DFT results

orthorhombic intermetallic Al$_{3}$Ni (Pnma, #62), 0.2 at.% Ni-rich | r²SCAN + transition-state theory with r²SCAN vibrations (remark: this method missed its lab check on diffusion in compounds; leaves out a mechanism that could be faster; a lower path may exist) | E$_{a}$ of Ni net-transport diffusivity (not tracer) at 300 °C, ∥ c: 1.73 eV | log₁₀(D$_{c}$ / cm² s⁻¹) for net Ni transport at 100 °C (non-tracer): -26.5 | log₁₀(D$_{c}$ / cm² s⁻¹) for net Ni transport at 300 °C (non-tracer): -18.3 | log₁₀(D$_{c}$ / cm² s⁻¹) for net Ni transport at 400 °C (non-tracer): -16.1 | c-axis diffusion prefactor D$_{0}$ for net mass transport of Ni (non-tracer): 0.0007 cm²/s | activation volume of the non-tracer, net-transport diffusivity of Ni in the [001] direction: 0.06 atomic volumes
trigonal intermetallic Ni$_{2}$Al$_{3}$ (P-3m1, #164), ideal stoichiometry | PBEsol + transition-state theory with r²SCAN vibrations (remark: the same calculation in r2SCAN missed its lab check on diffusion in compounds; leaves out a mechanism that could be faster; a lower path may exist) | local Arrhenius slope −k$_{B}$ ∂ln D/∂(1/T) at 300 °C for net-transport, non-tracer D of Ni within the basal plane: 3.02 eV | log10 of the mass-transport (not tracer) diffusion coefficient of Ni in cm²/s at 100 °C in the basal plane: -41.1 | log10 of the mass-transport (not tracer) diffusion coefficient of Ni in cm²/s at 300 °C in the basal plane: -26.9 | log10 of the mass-transport (not tracer) diffusion coefficient of Ni in cm²/s at 400 °C in the basal plane: -22.9